First-principles data

At the DFT-r2SCAN level, Cd<sub>2</sub>SnSiAs<sub>4</sub> in I-4, tetragonal shows a mean atomic volume of 26.1 Å3/atom.
At the AMSET without the carriers' screening of phonons (r²SCAN's bands fitted to HSE06's, with spin-orbit coupling) level, Ga<sub>4</sub>SnSb<sub>2</sub>Se in I-42m, tetragonal shows a hole mobility at p = 10¹⁹ cm⁻³ and 600 K (AMSET) of 82 cm²/Vs.